DFT results

Formula & Space group & Theory & Lowest optical phonon frequency at Γ (imaginary shown as negative) [cm-1] \\
\hline
TiZrGe2O8 & Immm, No. 71 & HSE & 82.07 \\